Simulation summary

| Crystal | Symmetry | System | Functional | Remark | Result |
|---|---|---|---|---|---|
| β-Si3N4 | P63/m | Fe on Si's site, in its lowest form at each charge | DD-r²SCAN | not checked against measurements | relaxation volume (charge -2, Fermi level at the valence band top) 10.6 Å³; relaxation volume (charge -2, Fermi level at the conduction band bottom) 6.1 Å³ |
| diffusive transport of carbon along the Cu(111)/TiN(111) coincidence interface (TiN terminated by N) | - | 4:3 coincidence cell, rotation angle 30°, TiN strained by -2.4% and -2.4% | GGA-PBEsol | the same calculation in r2SCAN missed its lab check; an idealized interface | migration barrier of the interstitial C (along [-101]) 1.06 eV; migration barrier of the interstitial C (along [1-21]) 1.06 eV |
| H-terminated Si(110) (one H per top Si atom) with 0.8 H per nm² replaced by I | - | surface unit cell of 1.25 nm² | HSE06//r²SCAN+rVV10 | r2SCAN+rVV10 missed its lab check on level shifts | highest occupied level of the slab's upper half (relative to vacuum) -5.23 eV; lowest unoccupied level of the slab's upper half (relative to vacuum) -3.59 eV |
| zinc-blende CdS | F-43m | interstitial Li, in the growth that favours it most, with chemical potentials relative to the elements of -1.46 eV for Li | r²SCAN with HSE06 band edges | a lower state may be missing; not checked against measurements | formation energy with Fermi level at valence band top (charge +1) -1.41 eV; formation energy with Fermi level in mid gap -0.36 eV |
| hydroxylated cubic bixbyite In₂O₃(111) (3.4 bridging OH/nm²) | - | adsorbed product of the step O-H* + Sn(NMe2)4 → O-Sn(NMe2)3* + HNMe2, coverage 0.56 × 10¹⁴ cm⁻² | r²SCAN on r²SCAN+rVV10 geometries | the product may have lower forms | shift of the vacuum level by the adsorbate (relative to the adsorbate-free surface) -0.29 eV |
| C | Fd-3m | In on C's site, charge +1, spin 1, about C3v symmetry, nucleus: C with 4 C at 1.50 to 1.57 Å, 1.5 Å from the atom with the most spin, mean of 6 alike | HSE06 | - | isotropic ¹³C hyperfine coupling a -6.28 MHz; axial ¹³C hyperfine coupling b (A∥ = a + 2b) 1.54 MHz; net spin on the atom (in its Voronoi cell) 0.017 electrons; net s spin on the atom (in its PAW sphere) -0.002 electrons; net p spin on the atom (in its PAW sphere) 0.007 electrons |
| clean nickel (111) surface | - | ordered monolayer of the carboxylic acid C13H26O2 (R-COOH → RCOO* + ½ H2, R = dodecyl) | optB88-vdW on rev-vdW-DF2 geometries | this kind of calculation missed its lab check | packing density with the lowest energy per molecule (out of 3.85, 4.81 and 5.5) 4.81 molecules/nm² |
| Nb at the coincidence interface of Rh(111) with O-terminated α-quartz SiO2(0001) | - | substituting for Rh 1.0 Å from the interface plane, one solute atom per 0.81 nm², matched at 13:4 surface cells, rotated by 13.9°, SiO2 strained by -1.5% and -1.5% | r²SCAN | not checked against measurements; an idealized interface, with no sites tried inside the SiO2; may depend strongly on the coverage | segregation energy from a substitutional site in bulk Rh (negative if bound) -1.17 eV |
| cassiterite (SnO₂) | - | Nb incorporated on the Sn sublattice next to In incorporated on the Sn sublattice, charge +1, spin 1/2, about Cs symmetry, nucleus: Sn with 6 O at 2.05 to 2.08 Å, 4.77 Å from the atom with the most spin, mean of 2 alike | HSE06 | the isotropic part lacks core polarization | principal ¹¹⁹Sn hyperfine value (smallest in size) 15.3 MHz; principal ¹¹⁹Sn hyperfine value (middle in size) 17.9 MHz; principal ¹¹⁹Sn hyperfine value (largest in size) 18.0 MHz |
| SiO₂(101) (α-cristobalite, 4.9 single silanols/nm²) | - | band of the bend of OH bonded to Hf and Si (mixed with the Si-O stretch of OH bonded to Si; bend of OH bonded to Si; the higher in wavenumber of 2 such; 2 modes per cell) at the reacting site before the step Hf-O-H* + InMe3 → Hf-O-InMe2* + CH4 (earlier: HfCl4 binds at O-H and loses Cl as HCl, then H2O replaces the grafted group's Cl with OH, releasing HCl (three times)), 1.6 nm² supercell | GGA-PBEsol | such values missed their lab check in r2SCAN+rVV10 | harmonic wavenumber (intensity-weighted mean) 972 cm-1 |
| the aqueous cleavage of the Si-N bond of Si(OSiH3)3-NHSiH3 (a cluster model of silicon oxynitride) by HO2⁻ (keeping its O-O bond) | - | 3 further explicit waters, etchant at 1 mol/L, associative path | PBE0-D3(BJ)/SMD//B3LYP-D4 | this method missed its lab check | Gibbs energy of the first transition state relative to the separated reactants (Si-O forms, 25 °C) 34.6 kJ/mol; Gibbs energy of the first intermediate relative to the separated reactants (adduct, 25 °C) 10.0 kJ/mol; Gibbs energy of the second intermediate relative to the separated reactants (adduct, 25 °C) 30.7 kJ/mol; Gibbs energy of the product complex relative to the separated reactants (25 °C) -5.3 kJ/mol |
| antimony cluster (n = 3) on a bare WC(0001) substrate with an tungsten-terminated surface | - | most stable horizontal arrangement | r²SCAN+rVV10 | - | shortest Sb-Sb distance within the cluster 3.50 Å; shortest distance to a surface W atom 2.73 Å; net Bader charge on the cluster -0.86 e; net Hirshfeld spin moment on the cluster 0.0 μB; adhesion energy against the free cluster frozen in this shape (positive if bound) 12.30 eV |
| H-elimination step cyclo[CCHCHCHCHCH]* → cyclo[CCCHCHCHCH]* + H* on an Pt(111) slab | - | - | RPBE//rev-vdW-DF2 | not checked against measurements | reaction energy (each species adsorbed separately) -0.48 eV |
| bare W(110) | - | Ru atom (bonded to 6 C, and to 4 W of the surface) of intact adsorbed RuCp2, coverage 0.88 per nm² | PBEsol ΔSCF on r²SCAN+rVV10 geometries | its lab check passed, but had no case like this; partly dissociated, with a bond stretched by over 18%; its calibration, in a metal, may not carry over; less sure for a transition metal in a compound | core-level Ru 3d5/2 binding energy (from the Fermi level, calibrated to one measured line) 279.79 eV |
| Al₂Pt | #225 | Ar at a vacancy trap on the Al sublattice | PBEsol on rescaled r²SCAN geometries | not checked against measurements; the lowest interstitial has a host atom off its site, which may take a high barrier to reach; in the undisturbed crystal it would dissolve less, bind to vacancies much more strongly and perhaps move faster | log10 of the vacancies per host atom needed to trap half of the Ar (100 °C) -16.3; log10 of the vacancies per host atom needed to trap half of the Ar (400 °C) -8.7; log10 of the vacancies per host atom needed to trap half of the Ar (800 °C) -5.2 |
| fluorite CaF₂ | - | La incorporated on the Ca sublattice, μ_tot(q = +1) = 0 μB, μ_tot(q = 0) = 1 μB | DD-r²SCAN | such values missed their lab check | emission width at 0 K (hole capture at charge 0) 0.64 eV |
| MgZnO₂(Pmc21):Ga_Zn 12.5%, 2.6×10²¹ cm⁻³ | - | ordered alloy, periodically repeated neutral dopants, lattice constants fixed at the undoped r2SCAN values, no SOC | LAK on r²SCAN geometries | not checked against measurements | Fermi level above the conduction band edge 1.542 eV |
| a shorted capacitor of wurtzite AlN (0001) between Pt(111) electrodes | - | 8 cation planes thick, fcc Pt strained to fit the film, single domain, with 1/3 O added for each outermost cation at its top interface, polarized toward the top interface | r²SCAN+rVV10 | not checked against measurements; an electrode reconstructed; an interface reacted; an electrode reconstructed in the reference capacitor | shift of the top interface's electron barrier from the stoichiometric interface's -1.33 eV |
| an N vacancy near the interface of Al2SiO5 on GaN(0001) | - | 1.5 Å into the GaN from interface 1, the Ga face, (0001), of GaN against Al2SiO5 | HSE06 | one site in one model; a metastable level; the defect moves or rebonds away from this site; includes a wider rearrangement of the stack; this method missed its lab check | transition level above valence band of GaN (+3/+2) 2.68 eV; transition level above valence band of GaN (+2/+1) 2.08 eV |
| NH₃ on NH/Ru(101̄5) at a precoverage of 8.9 NH/nm² | - | 1.35 nm² surface supercell | rev-vdW-DF2 | - | shortest bond from adsorbate N to surface Ru 2.20 Å; longest N-H bond length within the adsorbate 1.03 Å |
| cubic Y₂O₃ | #206 | Fe incorporated on the Y sublattice, charge -2, spin 3/2, on the Y site with 6 O at a mean 2.28 Å, about C1 symmetry, nucleus: O with 4 Y at 2.22 to 2.29 Å, 3.72 Å from the atom with the most spin | HSE06 | - | principal ¹⁷O hyperfine value (smallest in size) 3.04 MHz; principal ¹⁷O hyperfine value (middle in size) 3.06 MHz; principal ¹⁷O hyperfine value (largest in size) 5.10 MHz; core-polarization part of the isotropic ¹⁷O hyperfine coupling -0.60 MHz |
| amorphous In-Ga-Zn-O (In:Ga:Zn = 1:3:6) | - | 12 O atoms (those within 4 Å of the defect) at an O vacancy (charge 0; the missing O was bonded to 1 In, 1 Ga and 2 Zn; nearest metals Zn at 1.6 Å, Zn at 1.7 Å, In at 2.2 Å, Ga at 2.4 Å and Zn at 2.8 Å) | r²SCAN | not checked against measurements; a learned potential made the glass | mean initial-state O 1s binding-energy shift (relative to the same atoms without the defect) 0.04 eV |
| aqueous hydrolysis of the Si–O bond in the Hf silicate model cluster Si(OH)₃-OHf(OH)₃ with the assistance of H₃PO₄ | - | associative alternative to the lowest reaction path identified, at 1 M etchant with 3 more explicit waters | ωB97M-V/SMD//B3LYP-D4 | this method missed its lab check; the metal has fewer neighbors than in many solids, so may react far more easily than its film; the metal may hold too few waters; forms with a further bridge, which can be much lower, were left out | Gibbs energy barrier at 25 °C (largest rise from the reactants or any minimum reached first) 86.6 kJ/mol |
| clean InAs(001)-β2(2×4) | - | reaction PH3(g) → PH2* + H* (dissociative adsorption; PH2 goes to the In atom and H to the As atom) at a threefold atom at the trench's edge and the dimer atom that it bears (bare In and bare As), 2.96 nm² cell | RPBE//r²SCAN+rVV10 | not checked against measurements | adsorption energy before reaction (negative if bound) -0.09 eV; reaction energy (from the separated reactants to the product) -0.05 eV |
| Al(CH3)3 adsorbed on Al-terminated γ-TiAl(110) precovered with 3.7 CH3CH(CH3)O per nm² | - | 1.37 nm² surface supercell | optB88-vdW//rev-vdW-DF2 | the same calculation in rev-vdW-DF2 missed its lab check on clean surfaces; an adsorbed state may be short-lived; it may split as it lands; the search may have missed a lower arrangement of the layer; it binds differently on the clean surface | change in adsorption energy from the clean surface (positive if weaker) 0.42 eV |
| ZrO₂ | #29 | polar o-phase (b < c < a setting), uniaxial tensile stress along [010], lateral stresses relaxed | r²SCAN | - | transverse strain (perpendicular to the load and to [100], at 13.8% tensile strain) -3.1 %; transverse strain (perpendicular to the load and to [100], at 15% tensile strain) -3.1 %; transverse strain (perpendicular to the load and to [100], at 16.2% tensile strain) -2.9 %; transverse strain (perpendicular to the load and to [100], at 17.5% tensile strain) -2.3 % |
| initially bare Mo(110), then modified (added F: 4.8 per nm²) | - | recoil ejection of MoF2 from the surface, kick along the outward normal to the group MoF2 as a whole with ligands that it shared with its neighbours, which has 10 Mo-Mo and 4 F-Mo bonds to the surface and whose Mo lies 1.37 Å below the highest atom, 0.84 nm² cell at 0 K, one trajectory after a recoil of 10.04 eV | r²SCAN molecular dynamics | - | force pulling the MoF2 back (at 161.02 fs) 0.72 eV/Å; force pulling the MoF2 back (at 203.51 fs) 0.34 eV/Å |
| Si(001)/SiO₂/ZrO₂ stack | - | O atom (bonded to 2 Si at 1.65 to 1.66 Å with an angle of 142°; 3.0 Å from the defect's centre; 0.1 Å into the Si from the Si/SiO2 interface at the channel's upper face) at interstitial H (charge 0; spin moment 1 μB; 1.3 Å into the amorphous SiO2 from the Si/SiO2 interface at the channel's upper face) in a stack | PBEsol ΔSCF on HSE06 geometries | atoms' shifts narrowly missed their lab check; one small model of the interface; the mean of any spin-split line | core-level O 1s binding-energy shift (relative to the same atom without the defect) -0.02 eV |
| anatase (TiO₂) | - | vanadium incorporated on the Ti sublattice, μ_tot(q = +1) = 0 μB, μ_tot(q = 0) = 1 μB | HSE06 | the host also self-traps holes; such energies were too low in their lab check | vertical emission energy if radiative (hole capture at charge 0) 1.13 eV; vertical photoionization energy (hole release from charge +1) 3.22 eV |
| a-InGaZnO₄ | - | one N2 molecule, guest stationary in the most stable position of one cell, its centre 2.12 Å from the nearest atom of the empty glass, nearest guest–host pair N–Zn at 2.06 Å | r²SCAN+rVV10 | a learned potential made the glass; bonds of the glass change | harmonic wavenumber of the guest with the glass held still (highest mode) 2430 cm-1; harmonic wavenumber of the guest with the glass held still (2nd highest mode) 310 cm-1; harmonic wavenumber of the guest with the glass held still (3rd highest mode) 250 cm-1; harmonic wavenumber of the guest with the glass held still (4th highest mode) 210 cm-1; harmonic wavenumber of the guest with the glass held still (5th highest mode) 190 cm-1; harmonic wavenumber of the guest with the glass held still (6th highest mode) 170 cm-1 |
| Rh(Me-amd)(CO)₂ + CH₃ → Rh(CH₃NC(CH₃)NCH₂)(CO)₂ + CH₄ in the gas phase | - | Me-amd: N,N'-dimethylacetamidinate | PW6B95-D3(BJ)//ωB97X-D3(BJ) | the same calculation in ωB97M-V missed its lab check on transition metals' reaction enthalpies | reaction enthalpy at 298 K -89.9 kJ/mol |
| baddeleyite-type HfO₂ | - | O vacancy next to C incorporated on the O sublattice, on O bonded to 3 Hf at 2.08 Å on average and O bonded to 3 Hf at 2.08 Å on average, magnetization 1 μB per cell at charge +3 and 0 μB per cell at charge +2, not the lowest-energy form at charge +2 | DD-r²SCAN | it has rearranged away from the named sites; one charge is never the lowest (negative U) | transition level above valence band (+3/+2) 3.42 eV; transition level below conduction band (+3/+2) 3.16 eV |